Computed values

1. tantalum hafnium molybdenum phosphide TaHfMo2P4 (space group No. 25): HSE06 hybrid DFT ΔEf -0.94 eV atom⁻¹
2. molybdenum carbide Mo4C3 (space group No. 65): r²SCAN+SOC ΔEf -0.06 eV atom⁻¹
3. Sn4Te4SeS (space group P2/m): r²SCAN+rVV10 ΔEf -0.30 eV atom⁻¹
4. Sc2CuAl (space group Amm2): BLYP (remark: doubtful: it includes the strain energy of another functional's geometry) ΔEf -0.36 eV atom⁻¹
5. MgPb2SnSe2S2 (space group No. 10): BLYP ΔEf -0.70 eV atom⁻¹
6. CaPdCu4 intermetallic (space group No. 216): HSE06 hybrid DFT ΔEf -0.24 eV atom⁻¹
7. lithium aluminum hydride Li2AlH5 (space group No. 123): SevenNet-0 (machine-learned potential) ΔEf -0.13 eV atom⁻¹
8. TeSeO4 (space group No. 20): MS-B86bl ΔEf -0.70 eV atom⁻¹
9. scandium titanium zinc nitride Sc2TiZnN (space group No. 123): r2SCAN meta-GGA ΔEf -1.05 eV atom⁻¹
10. K2TiF4Cl2 (space group No. 12): r2SCAN meta-GGA ΔEf -3.04 eV atom⁻¹
11. ZrNb2Al2 intermetallic (space group No. 127): r2SCAN meta-GGA ΔEf -0.37 eV atom⁻¹
12. Ru3Al2Si (space group Cmmm): MS0 ΔEf -0.77 eV atom⁻¹